## the gas-phase dissociative ionization e⁻ + Fe(C2Me2)(CO)3 → Fe(CO)3⁺ + MeC≡CMe + 2 e⁻, C2Me2: 2-butyne
B2GP-PLYP-D3(BJ)//ωB97X-D3(BJ) results
remark: not checked against measurements
thermodynamic threshold (T = 0 K): 10.23 eV

## gas-phase dissociative electron attachment e⁻ + Hf(NEt2)3 → Hf(NEt2)2⁻ + NEt2
B2GP-PLYP-D3(BJ)//ωB97X-D3(BJ) results
remark: not checked against measurements; spin-contaminated
thermodynamic threshold (T = 0 K): 4.00 eV

## gas-phase dissociative ionization e⁻ + TaCl2(NMe2) → TaCl2⁺ + NMe2 + 2 e⁻
r2SCAN-D4//ωB97X-D3(BJ) results
remark: not checked against measurements; a ground state's spin is unsure
thermodynamic threshold (T = 0 K): 11.61 eV

## gas-phase dissociative ionization e⁻ + Rh(acac)(chd) → Rh(chd)⁺ + acac + 2 e⁻, acac: acetylacetonato, chd: 1,3-cyclohexadiene
ωB97M-V//ωB97X-D3(BJ) results
remark: not checked against measurements
thermodynamic threshold (T = 0 K): 10.22 eV

## the gas-phase dissociative electron attachment e⁻ + AlCl3(C2H4) → AlCl2(C2H4) + Cl⁻
CCSD(T)//ωB97X-D3(BJ) results
remark: not checked against measurements
thermodynamic threshold (T = 0 K): 0.96 eV

## gas-phase dissociative ionization e⁻ + Sn(vinyl)4 → Sn(vinyl)3⁺ + C2H3 + 2 e⁻
r2SCAN-D4//ωB97X-D3(BJ) results
remark: not checked against measurements
thermodynamic threshold (T = 0 K): 9.18 eV

## gas-phase ion-pair formation e⁻ + MoMeCl4 → MoCl4⁻ + CH3⁺ + e⁻
ωB97M-V//ωB97X-D3(BJ) results
remark: not checked against measurements
thermodynamic threshold (T = 0 K): 7.73 eV

## gas-phase ion-pair formation e⁻ + AlMe2(nBu) → AlMe2⁻ + nBu⁺ (rearranged) + e⁻
B2GP-PLYP-D3(BJ)//ωB97X-D3(BJ) results
remark: not checked against measurements
thermodynamic threshold (T = 0 K): 9.52 eV

## gas-phase ion-pair formation e⁻ + GaMe2(nPr) → GaMe(nPr)⁺ + CH3⁻ + e⁻
CCSD(T)//ωB97X-D3(BJ) results
remark: not checked against measurements
thermodynamic threshold (T = 0 K): 9.00 eV

## the gas-phase dissociative electron attachment e⁻ + RhCl → Rh⁻ + Cl
CCSD(T)//ωB97X-D3(BJ) results
remark: not checked against measurements; an atom's spin-orbit lowering may be too small
thermodynamic threshold (T = 0 K): 2.33 eV

## gas-phase dissociative ionization e⁻ + SeMeCl → SeMe⁺ + Cl + 2 e⁻
ωB97M-V//ωB97X-D3(BJ) results
remark: not checked against measurements
thermodynamic threshold (T = 0 K): 11.46 eV

## the gas-phase dissociative electron attachment e⁻ + BeBr2 → BeBr + Br⁻
CCSD(T)//ωB97X-D3(BJ) results
remark: not checked against measurements
thermodynamic threshold (T = 0 K): 1.57 eV

## dissociative electron attachment to gas-phase NiOCl yielding NiO⁻ + Cl
ωB97M-V//ωB97X-D3(BJ) results
remark: not checked against measurements; a ground state's spin is unsure
thermodynamic threshold (T = 0 K): 2.21 eV

## reaction GeH(OH)3(g) + e⁻ → Ge(OH)3(g) + H⁻(g)
ωB97M-V//ωB97X-D3(BJ) results
remark: not checked against measurements
thermodynamic threshold (T = 0 K): 2.71 eV

## gas-phase ion-pair formation e⁻ + MgH(vinyl) → MgH⁺ + C2H3⁻ + e⁻
ωB97M-V//ωB97X-D3(BJ) results
remark: not checked against measurements
thermodynamic threshold (T = 0 K): 9.29 eV

## formation of the PH3⁺/ZrF4⁻ ion pair in electron collisions with free ZrF4(PH3) molecules
PBE0-D3(BJ)//ωB97X-D3(BJ) results
remark: not checked against measurements
thermodynamic threshold (T = 0 K): 9.54 eV